Computed values

| crystal | functional | remark | excess enthalpy over a mechanical mixture of F-43m AlAs and F-43m GaAs [meV atom⁻¹] |
|---|---|---|---|
| CuAu-ordered Al0.5Ga0.5As | PBEsol | doubtful: it includes the strain energy of another functional's geometry | 4.115 |